Computed values

r2SCAN predicts that a dilute Cu dopant in TaW$_8$ [I4/mmm, No. 139] has a solution energy of Cu relative to its pure element of 1.88 eV, an enthalpy of solution of Cu at saturation of 1.88 eV, a change in supercell volume due to one Cu atom of -3.1 Å³ and a change in heat of solution ΔH$_{sol}$ on going from the elemental reference to saturation of 0.00 eV.
r2SCAN gives a dilute Cu dopant in TiWC$_2$ [R-3m, No. 166] a solution energy of Cu relative to its pure element of 2.45 eV, an enthalpy of solution of Cu at saturation of 2.45 eV, a change in supercell volume due to one Cu atom of 8.5 Å³ and a change in heat of solution ΔH$_{sol}$ on going from the elemental reference to saturation of 0.00 eV.
r2SCAN gives a dilute Cu dopant in TiVC$_2$ [I4$_1$/amd, No. 141] a solution energy of Cu relative to its pure element of 2.86 eV, an enthalpy of solution of Cu at saturation of 2.86 eV, a change in supercell volume due to one Cu atom of 9.0 Å³ and a change in heat of solution ΔH$_{sol}$ on going from the elemental reference to saturation of 0.00 eV.
r2SCAN predicts that a dilute Cu dopant in HfTaTc$_2$ [Fm-3m, No. 225] has a solution energy of Cu relative to its pure element of 0.08 eV, an enthalpy of solution of Cu at saturation of 0.68 eV, a change in supercell volume due to one Cu atom of -1.0 Å³ and a change in heat of solution ΔH$_{sol}$ on going from the elemental reference to saturation of 0.60 eV.
r2SCAN gives a dilute Cu solute in TiB2 [I41/amd] a solution energy of Cu relative to its pure element of 2.25 eV, an enthalpy of solution of Cu at saturation of 2.29 eV, a change in supercell volume due to one Cu atom of 9.3 Å³ and a change in heat of solution ΔH$_{sol}$ on going from the elemental reference to saturation of 0.04 eV.
r2SCAN gives a dilute Cu dopant in Sc$_4$Ti$_4$N$_7$ [R3m, No. 160] a solution energy of Cu relative to its pure element of 3.21 eV, an enthalpy of solution of Cu at saturation of 3.28 eV, a change in supercell volume due to one Cu atom of 11.8 Å³ and a change in heat of solution ΔH$_{sol}$ on going from the elemental reference to saturation of 0.07 eV.
r2SCAN gives a dilute Cu dopant in Fe$_3$Co$_4$Ga [P4/mmm, No. 123] a solution energy of Cu relative to its pure element of 0.63 eV, an enthalpy of solution of Cu at saturation of 0.67 eV, a change in supercell volume due to one Cu atom of 1.8 Å³ and a change in heat of solution ΔH$_{sol}$ on going from the elemental reference to saturation of 0.04 eV.
r2SCAN gives a dilute Cu dopant in Co$_2$HfGe [Fm-3m, No. 225] a solution energy of Cu relative to its pure element of 0.65 eV, an enthalpy of solution of Cu at saturation of 0.65 eV, a change in supercell volume due to one Cu atom of -3.0 Å³ and a change in heat of solution ΔH$_{sol}$ on going from the elemental reference to saturation of 0.00 eV.